According to GGA-PBEsol, Al2GaN3 in Immm has a density of 5.295 g/cc, a mean distance to the closest neighbouring atom of 2.030 Å, an a-axis length of 2.904 Å, a b-axis lattice constant of 4.106 Å, a c of 8.716 Å and an avg. NN distance at the Al site (6 neighbors) of 2.042 Å.
At the r²SCAN level, GaAlSb2 in P-4m2 shows an orientationally averaged effective hole mass (harmonic average) of 0.130 mₑ.
At the PET-OMAD-S (machine-learned potential) level, KMgSb in P4/nmm shows a bulk elastic modulus of 23 GPa.
At the WC level, potassium vanadium trifluoride in Pm-3m (lattice fixed to that of KMgF3) shows a maximum site-projected spin moment of 2.260 Bohr magnetons.